Computed values

Within optB88-vdW//r2SCAN+rVV10, a full inhibitor layer of trimethoxy(phenyl)silane (bound by SiPh(OMe)3 → SiC9H13O3* + ½ H2) on bare Cu(111) slab (1.48 nm² supercell, coverage of 2.0 molecules/nm²) (remark: r2SCAN+rVV10 missed its lab check on layers' densities and losses; the full layer is unfavourable at 200 °C and 100 Pa; this layer may not form) is found to have a mean reaction energy per molecule of -0.18 eV and a reaction energy of putting back the most weakly held molecule of -0.20 eV. Within PBE0-D3(BJ), the gas-phase reaction FeCp2 + H2O → FeCp(OH) + CpH is found to have a magnitude of the transition state's imaginary frequency of 1055 cm-1, a O-H distance in the transition state (breaking bond) of 1.314 Å, a Fe-C distance in the transition state (breaking bond) of 3.068 Å, a C-H distance in the transition state (forming bond) of 1.301 Å and a Fe-O distance in the transition state (forming bond) of 1.876 Å.